Calculations on the (112̄0) HCdOCl surface in P6₃mc (3.7-Å-thick slab) with HSE06@PBE yield a valence band maximum below the vacuum level of 8.76 eV. Calculations on the (100) surface of Cu2NCl in C2 (9.5 Å film) with revPBE yield a valence band maximum below the vacuum level of 5.60 eV.